Calculated properties

1. Mg2CoZn [#44]: r²SCAN V_zz(Co) -2.50 ×10²¹ V/m², quadrupole asymmetry parameter for cobalt 0.35, Co quadrupolar coupling magnitude 25.4 MHz, max. NQR freq. (Co) 5.38 MHz, V_zz(Zn) 2.42 ×10²¹ V/m², quadrupole asymmetry parameter for zinc 0.71
2. Rb2CuFe(CN)6 [#139]: r²SCAN V_zz(Rb) 0.84 ×10²¹ V/m², quadrupole asymmetry parameter for rubidium 0.00, Rb quadrupolar coupling magnitude 2.72 MHz, max. NQR freq. (Rb) 1.36 MHz, V_zz(Cu) -16.2 ×10²¹ V/m², quadrupole asymmetry parameter for copper 0.00